First-principles data

compound  case  functional  remark  shift of the vacuum level by the adsorbate (relative to the adsorbate-free surface) [eV]
clean (001)-oriented monoclinic HfO2 surface  intact adsorbed AlMe2(OiPr), adsorbed at an areal density of 0.95/nm²  r2SCAN on r2SCAN+rVV10 geometries  the surface is metastable, as it has a lower form; at best metastable, as a reacted form is lower; a bond of the surface opens  -0.34